{"formula": "diamond cubic Si", "sg": "No. 227", "case": "Mo_i defect, charge +1, spin 1/2, about C3v symmetry, nucleus: Mo with 10 Si at 2.43 to 2.80 Å, part of the defect and with the most spin", "xc": "r²SCAN on HSE06 geometries", "remark": "transition-metal guests' couplings missed their lab check; sensitive to the k-mesh; rough, as it's sensitive to the k-mesh; the orbital term is left out, and may be large", "isotropic ⁹⁵Mo hyperfine coupling a [MHz]": 21.6, "axial ⁹⁵Mo hyperfine coupling b (A∥ = a + 2b) [MHz]": -5.77}
{"formula": "monoclinic HfO2", "sg": "P21/c", "case": "interstitial Mo, charge -3, spin 1/2, about C1 symmetry, nucleus: Mo with 4 O at 2.10 to 2.23 Å and 6 Hf at 2.55 to 2.75 Å, part of the defect and with the most spin", "xc": "hybrid DFT (HSE06)", "remark": "transition-metal guests' couplings missed their lab check; this charge is never the stable one; the orbital term is left out, and may be large", "isotropic ⁹⁵Mo hyperfine coupling a [MHz]": -170, "axial ⁹⁵Mo hyperfine coupling b (A∥ = a + 2b) [MHz]": -18.6}